Within PBEsol, Hf2TiN3 (Immm) is found to have a DOS within ~0.2 eV of E_F of 0.368 states/eV per atom. the (111) fcc cobalt metal surface (thickness t = 6.1 Å) was studied in revPBE, where its DOS within ~0.2 eV of E_F equals 1.240 states/eV per atom, its spin polarization near E_F equals -76.69 % and its maximum spin magnetic moment on a single atom equals 1.901 μ_B. The (0001) surface of α-Fe2O3 (R-3c) (8.8 Å film) was studied in PBEsol, where its DOS within ~0.2 eV of E_F equals 0.776 states/eV per atom and its spin polarization near E_F equals -96.89 %. Within PBE, the (010) CoNiSi surface (Pnma, orthorhombic) (thickness t = 3.6 Å) is found to have a DOS within ~0.2 eV of E_F of 1.431 states/eV per atom. the (001) C54-titanium disilicide surface (thickness t = 4.3 Å) was studied in PBE, where its DOS within ~0.2 eV of E_F equals 0.781 states/eV per atom. Within PBE, a (111) slab of Rh (elemental rhodium) (thickness t = 8.9 Å) is found to have a DOS within ~0.2 eV of E_F of 1.635 states/eV per atom. Within PBE, the (010) Fe2GaN3 surface (Imm2, orthorhombic) (thickness t = 9.4 Å) (remark: doubtful) is found to have a DOS within ~0.2 eV of E_F of 0.723 states/eV per atom. the (001) rock-salt yttrium monoantimonide surface (Fm-3m, cubic) (thickness t = 12.2 Å) was studied in r²SCAN+rVV10, where its DOS within ~0.2 eV of E_F equals 0.087 states/eV per atom. 1T-nickel ditelluride (P-3m1, trigonal) was studied in PBEsol, where its DOS within ~0.2 eV of E_F equals 0.532 states/eV per atom and its average v_F equals 6.141 10⁵ m/s. Within PBE+D3(BJ), a sheet of SnMoS4 (Cm) (1 layer) is found to have a DOS within ~0.2 eV of E_F of 0.354 states/eV per atom. Within rev-vdW-DF2, the (001) MoSi6W2 surface (Fmmm, orthorhombic) (thickness t = 13.6 Å) is found to have a DOS within ~0.2 eV of E_F of 0.404 states/eV per atom. Within PBE, the (100) Ge2NiPd surface (Pmn2_1, orthorhombic) (thickness t = 7.1 Å) is found to have a DOS within ~0.2 eV of E_F of 0.481 states/eV per atom. Within LDA, the (010) surface of Nb2AsP (Imm2) (6.9 Å film) is found to have a DOS within ~0.2 eV of E_F of 0.600 states/eV per atom. Within PW91, the (101) L10 FeNi surface (P4/mmm, tetragonal) (thickness t = 10.1 Å) is found to have a DOS within ~0.2 eV of E_F of 0.832 states/eV per atom, a spin polarization near E_F of -63.10 % and a maximum spin magnetic moment on a single atom of 2.814 μ_B. The (100) surface of CoCuAl2 (Pmn21) (8.3 Å film) was studied in PBE, where its DOS within ~0.2 eV of E_F equals 0.392 states/eV per atom. The (11-20) surface of ScGa3C3 (P-6m2) (5.1 Å film) was studied in LDA, where its DOS within ~0.2 eV of E_F equals 0.230 states/eV per atom.